[r²SCAN molecular dynamics] Si(111):H (one H per top Si atom) after exchange of 5.2 H per nm² for Cl, one impact of a neutral 50 eV Ar atom, incident at 0° to the surface normal, trajectory 1.16 Å from Cl (height 2.0 Å above the top) and 1.16 Å from Si (depth 0.1 Å below the top), 0 K slab, snapshot at peak projectile force (remark: one trajectory, not a mean): force felt by the impacting particle = 33.6 eV/Å, nearest-neighbour projectile–Cl separation dNN = 1.62 Å, kinetic energy (KE) of the impinging particle = 32.79 eV